At the r2SCAN+rVV10 level, an inhibitor layer of ethanol (bound by EtOH + OH* → C2H5O* + H2O) on hydroxylated m-ZrO2(-111) slab carrying 4.5 bridging OH per nm² (1.33 nm² cell, 0.8 molecules per nm²) shows a mean length of the O-Zr bonds to the surface of 2.21 Å, a mean Bader charge of a molecule's largest adsorbed fragment of -0.70 e and a change in the cell's dipole moment from the uninhibited surface (positive if its positive end points outward) of 0.13 e Å.